TiSn3O8 (space group C222) / DFT (PBEsol) / maximum phonon frequency at Γ (simulation cell) 757.7 cm-1 / mixing energy relative to TiO$_{2}$ and SnO$_{2}$ in the I41/amd structure 16.84 meV per atom
rhombohedral titanium indium nitride Ti$_{2}$In$_{2}$N (space group R-3m) / PET-MAD-S 1.6 (machine-learned potential) / single-crystal elastic constant C44 57.33 GPa / VRH Poisson's ratio 0.254 / longitudinal sound speed in the polycrystalline material 5.292 km/s / polycrystalline transverse sound velocity 3.041 km/s / θ$_{D}$ from elastic constants 395.5 K
tetragonal Au$_{3}$AsTe$_{4}$ (space group I-42m), +2.25% (001) biaxial strain, out-of-plane dimension fixed / DFT (r2SCAN) / lowest optical-branch frequency at the BZ center (negative for an imaginary mode) 25.72 cm-1
trigonal ordered WS$_{1.5}$Te$_{0.5}$ (space group P3m1), [11-20] axis strained uniaxially by +2% / PET-OMat-S+D3(BJ) (machine-learned potential) / strain energy 4.421 meV per atom / σ (uniaxial, tension positive) 3.611 GPa
orthorhombic Ge$_{3}$SnS$_{2}$Se$_{2}$ (space group Cmmm) / mTASK / calculated E$_{gap}$ 0.00 eV
MgZn5O6 (space group P-3m1) / rigid-ion Morse (force field) / single-crystal elastic constant C44 106.5 GPa / VRH Poisson's ratio 0.251 / longitudinal sound speed in the polycrystalline material 7.034 km/s / polycrystalline transverse sound velocity 4.054 km/s / θ$_{D}$ from elastic constants 641.3 K
NbAuAl (space group P-6m2), on the lattice of HfAuAl / PBEsol+DMFT / calculated E$_{gap}$ 0.00 eV
cubic intermetallic AlRuPdIn (space group F-43m) / PET-OMat-S (machine-learned potential) / Voigt–Reuss–Hill shear modulus 40.44 GPa / E$_{Hill}$ 111.7 GPa / single-crystal elastic constant C11 182.8 GPa / single-crystal elastic constant C12 142.0 GPa / single-crystal elastic constant C44 63.80 GPa / VRH Poisson's ratio 0.380
monoclinic scandium titanium carbide Sc$_{2}$Ti$_{4}$C$_{3}$ (space group C2/m) / DFT (r2SCAN) / crystal density 4.033 g/cm^3 / mean nearest-neighbour (NN) spacing 2.136 Å / lattice parameter along the a axis 5.464 Å / lattice parameter b 9.448 Å / unit cell dimension c 5.375 Å / lattice parameter β (conventional cell) 109.6 degrees
monoclinic Mg$_{2}$Hg$_{4}$Se$_{5}$S (space group Cm) / PET-OMat-S (machine-learned potential) / polycrystalline transverse sound velocity 1.568 km/s / θ$_{D}$ from elastic constants 171.3 K
tetragonal In$_{3}$BN$_{2}$P$_{2}$ (space group P-4m2) / hybrid DFT (HSE06) / density of states N(E) averaged over approximately E$_{F}$ ± 0.2 eV 0.055 states/eV per atom
Ti2ZnGe (space group I4/mmm) / DFT (PBEsol) / θ$_{D}$ from elastic constants 443.9 K